First-principles data

At the DFT-PBEsol level, a (112̄0)-oriented ordered In₀.₈Al₀.₂P surface (space group R3m, rhombohedral) (thickness t = 4.1 Å) shows a nearest-neighbor distance averaged over all atoms of 2.430 Å, a vertical distance between the film's topmost and bottommost nuclei of 2.622 Å and a closest atom–atom distance of 2.298 Å.
At the DFT-PBE level, a (1 0 0)-oriented CaCu₂Si₂ surface (space group I4/mmm, tetragonal) (thickness t = 8.1 Å) shows a nearest-neighbor distance averaged over all atoms of 2.494 Å, a vertical distance between the film's topmost and bottommost nuclei of 6.369 Å and a closest atom–atom distance of 2.344 Å.
According to DFT-PBEsol, the (100) surface of Au3CuSn4 (space group C2/m) (10.8 Å film) has a nearest-neighbor distance averaged over all atoms of 2.639 Å, a vertical distance between the film's topmost and bottommost nuclei of 10.18 Å and a closest atom–atom distance of 2.561 Å.
According to DFT-PBEsol, a (1 1 1)-oriented L12-ordered Fe₃Pt surface (thickness t = 6.4 Å) has a nearest-neighbor distance averaged over all atoms of 2.575 Å, a vertical distance between the film's topmost and bottommost nuclei of 4.288 Å and a closest atom–atom distance of 2.558 Å.
At the DFT-PBEsol level, a (1 0 0)-oriented ordered Ge₀.₅Si₀.₅O₂ surface (space group Cmmm, orthorhombic) (thickness t = 9.1 Å) shows a nearest-neighbor distance averaged over all atoms of 1.772 Å, a vertical distance between the film's topmost and bottommost nuclei of 8.579 Å and a closest atom–atom distance of 1.696 Å.
According to DFT-PBEsol, a (1 1 0)-oriented chalcopyrite Ga₀.₅Al₀.₅P surface (thickness t = 5.8 Å) has a nearest-neighbor distance averaged over all atoms of 2.338 Å, a vertical distance between the film's topmost and bottommost nuclei of 4.261 Å and a closest atom–atom distance of 2.317 Å.
According to DFT (LDA), a freestanding sheet of ordered HfSe₁.₂₅S₀.₇₅ has a nearest-neighbor distance averaged over all atoms of 2.563 Å, a distance between the outermost atomic planes of 3.186 Å, an a-axis length of 7.287 Å, a cell length b of 12.62 Å, a S–neighbour distance averaged over the 3 closest atoms of 2.517 Å and a Se–neighbour distance averaged over the 3 closest atoms of 2.641 Å.
At the DFT-PBE level, a (112̄0)-oriented 15R-zinc monosulfide surface (thickness t = 7.7 Å) shows a nearest-neighbor distance averaged over all atoms of 2.291 Å, a vertical distance between the film's topmost and bottommost nuclei of 6.109 Å and a closest atom–atom distance of 2.265 Å.
At the DFT (LDA) level, a (101̄0)-oriented C14 Laves phase TiFe₂ surface (thickness t = 11.9 Å) shows a nearest-neighbor distance averaged over all atoms of 2.379 Å, a vertical distance between the film's topmost and bottommost nuclei of 10.63 Å and a closest atom–atom distance of 2.189 Å.
At the DFT-PBEsol level, a (0 0 1)-oriented C49 zirconium disilicide surface (thickness t = 3.7 Å) shows a nearest-neighbor distance averaged over all atoms of 2.485 Å, a vertical distance between the film's topmost and bottommost nuclei of 2.061 Å and a closest atom–atom distance of 2.352 Å.
According to DFT-PBE, the (11-20) surface of SrTiNi2Sb2 (space group R3m) (4.3 Å film) has a nearest-neighbor distance averaged over all atoms of 2.456 Å, a vertical distance between the film's topmost and bottommost nuclei of 2.814 Å and a closest atom–atom distance of 2.234 Å.
According to DFT-PBEsol, a freestanding sheet of Sn₄Te₅SSe₂ has a nearest-neighbor distance averaged over all atoms of 2.776 Å, a distance between the outermost atomic planes of 3.727 Å, an a-axis length of 3.861 Å, a cell length b of 13.78 Å, a S–neighbour distance averaged over the 3 closest atoms of 2.623 Å and a Te–neighbour distance averaged over the 3 closest atoms of 2.914 Å.
According to DFT (LDA), a thin (100)-oriented layer of VO₂ (vanadium(IV) oxide) (approx. thickness 11 Å, S instead of the outermost O) has a nearest-neighbor distance averaged over all atoms of 1.884 Å, a distance between the outermost atomic planes of 12.12 Å and a distance from a substituted site to the nearest host atom in the film of 2.235 Å.
According to DFT (LDA), a (112̄0)-oriented Pb₃S₂Se surface (space group P3̄m1, trigonal) (thickness t = 6.3 Å) has a nearest-neighbor distance averaged over all atoms of 2.856 Å, a vertical distance between the film's topmost and bottommost nuclei of 4.141 Å and a closest atom–atom distance of 2.834 Å.
According to DFT-PBEsol, a (1 1 0)-oriented RuIrGeSi surface (space group P4mm, tetragonal) (thickness t = 6.2 Å) has a nearest-neighbor distance averaged over all atoms of 2.469 Å, a vertical distance between the film's topmost and bottommost nuclei of 4.456 Å and a closest atom–atom distance of 2.374 Å.
According to DFT-PBEsol, a (101̄0)-oriented PdNi surface (space group R3̄m, rhombohedral) (thickness t = 6.1 Å) has a nearest-neighbor distance averaged over all atoms of 2.460 Å, a vertical distance between the film's topmost and bottommost nuclei of 4.956 Å and a closest atom–atom distance of 2.361 Å.
At the DFT-PBEsol level, a (0 0 1)-oriented ZnTi₄As₄Se surface (space group I4/mmm, tetragonal) (thickness t = 5.1 Å) shows a nearest-neighbor distance averaged over all atoms of 2.506 Å, a vertical distance between the film's topmost and bottommost nuclei of 3.029 Å and a closest atom–atom distance of 2.474 Å.
According to DFT-PBEsol, a (0 1 0)-oriented PbSn₂O₃ surface (space group P2₁/m, monoclinic) (thickness t = 7.9 Å) has a nearest-neighbor distance averaged over all atoms of 2.162 Å, a vertical distance between the film's topmost and bottommost nuclei of 5.836 Å and a closest atom–atom distance of 2.120 Å.
At the rev-vdW-DF2 level, a freestanding sheet of HfVTe₄ (space group P2/m, monoclinic) (1 monolayer) shows a nearest-neighbor distance averaged over all atoms of 2.773 Å, a distance between the outermost atomic planes of 3.607 Å, an a-axis length of 3.778 Å and a cell length b of 6.522 Å.
At the DFT-PBE level, the (11-20) surface of AuPdSn2 (space group P-3m1) (4.2 Å film) shows a nearest-neighbor distance averaged over all atoms of 2.728 Å, a vertical distance between the film's topmost and bottommost nuclei of 2.954 Å and a closest atom–atom distance of 2.706 Å.
At the DFT-PBEsol level, a (0 0 1)-oriented GaAl₂ surface (space group C2/c, monoclinic) (thickness t = 6.9 Å) shows a nearest-neighbor distance averaged over all atoms of 2.847 Å, a vertical distance between the film's topmost and bottommost nuclei of 4.889 Å and a closest atom–atom distance of 2.837 Å.
According to DFT (LDA), a (112̄0)-oriented PtNi₂Cu₂Al₅ surface (space group P3m1, trigonal) (thickness t = 4.0 Å) has a nearest-neighbor distance averaged over all atoms of 2.412 Å, a vertical distance between the film's topmost and bottommost nuclei of 2.361 Å and a closest atom–atom distance of 2.353 Å.
At the DFT-PBEsol level, a (1 0 0)-oriented YSc₄N₅ surface (space group C2/m, monoclinic) (thickness t = 4.6 Å) shows a nearest-neighbor distance averaged over all atoms of 2.017 Å, a vertical distance between the film's topmost and bottommost nuclei of 3.223 Å and a closest atom–atom distance of 1.977 Å.
According to DFT-PBE, a (0001)-oriented MoGaSi surface (space group P3₂12, trigonal) (thickness t = 8.8 Å) has a nearest-neighbor distance averaged over all atoms of 2.567 Å, a vertical distance between the film's topmost and bottommost nuclei of 6.900 Å and a closest atom–atom distance of 2.485 Å.